According to LDA, KRhSe2 (R-3m) has an orientationally averaged effective hole mass (harmonic average) of 1.187 mₑ.

At the vdW-DF level, Mg5TeSe4 (Immm) (under biaxial strain of +2% in the (100) plane) shows an orientationally averaged effective hole mass (harmonic average) of 0.380 mₑ.

According to rVV10, C14H20MnN2S10 (P-1) (remark: doubtful) has an orientationally averaged effective hole mass (harmonic average) of 3.002 mₑ.

According to r2SCAN, Ag2SiSeTe2 (Cmc21) (under biaxial strain of -0.8% in the (100) plane) has an orientationally averaged effective hole mass (harmonic average) of 0.582 mₑ, an E_strain of 0.698 meV per atom and an average in-plane normal stress (+ tensile, − compressive) of -0.480 GPa.

According to HSE06+D3, C10H10O2S2 (C2/c) (under biaxial strain of +1.5% in the (010) plane) (remark: doubtful) has an orientationally averaged effective hole mass (harmonic average) of 3.757 mₑ.

According to HSE06, K2GeBr3Cl2I (Cm) (remark: doubtful) has an orientationally averaged effective hole mass (harmonic average) of 1.711 mₑ.

According to PBEsol, ScAgHfS4 (Imma) has an orientationally averaged effective hole mass (harmonic average) of 0.323 mₑ.

According to r2SCAN, RbKC2O2 (Cmcm) (remark: doubtful) has an orientationally averaged effective hole mass (harmonic average) of 2.604 mₑ.

At the LDA level, LiLuNiGe (F-43m) (at the lattice parameters of LiLuNiSi) shows an orientationally averaged effective hole mass (harmonic average) of 0.323 mₑ and a largest atomic spin magnetic moment of 0.000 μ_B.

At the TM level, S (C2/c) (+4.5% shear strain between [010] and [001]) shows an orientationally averaged effective hole mass (harmonic average) of 0.611 mₑ.

At the r2SCAN+rVV10 level, C4H4TlI3N2 (P-1) (remark: doubtful) shows an orientationally averaged effective hole mass (harmonic average) of 2.872 mₑ.

At the HLE17 level, 1T-hafnium(IV) selenide (+4.5% uniaxial deformation along [1-100], cell otherwise fixed) shows an orientationally averaged effective hole mass (harmonic average) of 0.322 mₑ.

At the LDA level, H6SeSBr2 (R3m) (under biaxial strain of +1% in the (0001) plane) (remark: doubtful) shows an orientationally averaged effective hole mass (harmonic average) of 0.821 mₑ.

According to r2SCAN+rVV10, Mo4SeTe7 (P3m1) (under biaxial strain of -1.2% in the (0001) plane) (remark: doubtful: two programs disagree under rev-vdW-DF2) has an orientationally averaged effective hole mass (harmonic average) of 1.964 mₑ.

At the rev-vdW-DF2 level, NiPt3O8 (P-3m1) (+2.25% biaxial strain in (0001), no Poisson relaxation) shows an orientationally averaged effective hole mass (harmonic average) of 2.855 mₑ, an E_strain of 13.98 meV per atom and an average in-plane normal stress (+ tensile, − compressive) of 8.902 GPa.

At the HSE12 level, RbTlIn2Cl4 (P2/m) (remark: doubtful) shows an orientationally averaged effective hole mass (harmonic average) of 0.384 mₑ.

At the vdW-DF2 level, C20H14N4 (P-1) (at 6 GPa) shows an orientationally averaged effective hole mass (harmonic average) of 1.382 mₑ.

According to r2SCAN+D3(BJ), AsN9 (R-3) (at the lattice parameters of SbN9) has an orientationally averaged effective hole mass (harmonic average) of 2.573 mₑ.

At the rev-vdW-DF2 level, Hf2SSe3 (Pm) shows an orientationally averaged effective hole mass (harmonic average) of 0.260 mₑ.

At the PBEsol+D3(BJ) level, Ga3Se2S (P3m1) (under biaxial strain of -0.75% in the (0001) plane) shows an orientationally averaged effective hole mass (harmonic average) of 0.250 mₑ, an E_strain of 1.147 meV per atom and an average in-plane normal stress (+ tensile, − compressive) of -0.981 GPa.

At the vdW-DF-cx level, V2Se5 (Pmmn) (remark: doubtful: the gap is so narrow that the bands may be inverted) shows an orientationally averaged effective hole mass (harmonic average) of 0.765 mₑ.

According to PBEsol, K2NaFeBr6 (Fm-3m) (remark: not the ground state; doubtful) has an orientationally averaged effective hole mass (harmonic average) of 1.326 mₑ.

At the rev-vdW-DF2 level, carbon bisulfide (CS2) (Pnma) shows an orientationally averaged effective hole mass (harmonic average) of 2.234 mₑ.

According to rVV10, alpha-perfluoromethane (C2/c) (at 0.5 GPa) (remark: doubtful) has an orientationally averaged effective hole mass (harmonic average) of 7.149 mₑ.

At the HSE06+D3(BJ) level, C2H2N4O12 (P21/c) (under biaxial strain of +1.2% in the (010) plane) (remark: doubtful) shows an orientationally averaged effective hole mass (harmonic average) of 3.928 mₑ.

At the LDA level, pyrite-type GeN2 (-3% uniaxial deformation along [111], cell otherwise fixed) shows an orientationally averaged effective hole mass (harmonic average) of 0.486 mₑ.

At the MS-PBEl level, AlPO2Se2 (P1) shows an orientationally averaged effective hole mass (harmonic average) of 1.279 mₑ.

At the HSE06+D3(BJ) level, C4H9N7 (P21/m) (remark: doubtful) shows an orientationally averaged effective hole mass (harmonic average) of 7.391 mₑ.

At the PBEsol level, BaAl2TiO6 (P4/mmm) (on the lattice of BaAl2HfO6) shows an orientationally averaged effective hole mass (harmonic average) of 1.734 mₑ.

At the TM level, MgLa2HfO6 (R-3) (on the lattice of MgLa2GeO6) shows an orientationally averaged effective hole mass (harmonic average) of 1.046 mₑ.

At the r2SCAN level, Na2UF8 (I4/mmm) (+3.6% biaxial strain in (001), no Poisson relaxation) shows an orientationally averaged effective hole mass (harmonic average) of 4.543 mₑ, an E_strain of 5.190 meV per atom and an average in-plane normal stress (+ tensile, − compressive) of 1.443 GPa.

At the rVV10 level, C6Cl4BrNO (P21) (remark: doubtful) shows an orientationally averaged effective hole mass (harmonic average) of 7.647 mₑ.